Calculated properties

Compound	Case	Functional	Remark	Result
amorphous MoO3 with 4.1 OH/nm² (model of the native oxide on Mo)	MoO2Cl2 adsorbed on a full inhibitor layer of acetic acid (bound by AcOH + OH* → C2H3O2* + H2O; 4.1 per nm²), less one molecule per cell,, cell footprint 1.46 nm²	optB88-vdW//r2SCAN+rVV10	not checked against measurements; a structure isn't fully relaxed; one patch of a glass that a learned potential made; the reference layer relaxed to a lower form	adsorption energy of the intact molecule, negative when bound -0.68 eV
amorphous SiO2 with 4.1 OH/nm²	reaction [C6H5O]* + MoCl5 → Cl* + [C6H5O]MoCl4 at a full inhibitor layer of phenol (bound by phenol + OH* → C6H5O* + H2O; 4.1 per nm²), cell footprint 1.45 nm²	r2SCAN+rVV10	not checked against measurements; one patch of a glass that a learned potential made; the slab has a lower form	apparent activation energy relative to the separated reactants 1.97 eV; transition-state energy relative to the adsorbed state 2.67 eV; E(adsorbed products) − E(separated reactants) 0.19 eV; E(separated products) − E(separated reactants) 0.63 eV